{"formula": "InGa3Se4", "sg": "Cm", "case": "+1.6% biaxial strain in the (100) plane", "xc": "r2SCAN+D3(BJ)", "cell volume per atom [Å^3/atom]": 26.3}